With PBEsol, we obtain for Sc2ZrPd2Pt [Immm] (remark: doubtful: the cell and its end members may not have kept one structure) an alloy formation enthalpy from the Immm parent compounds Sc2ZrPt3 and Sc2ZrPd3 of 10.61 meV atom⁻¹. With r2SCAN, we obtain for Sc2ZrPdPt2 [C2/c] (remark: doubtful: the cell and its end members may not have kept one structure) an alloy formation enthalpy from the Immm parent compounds Sc2ZrPt3 and Sc2ZrPd3 of 1.240 meV atom⁻¹.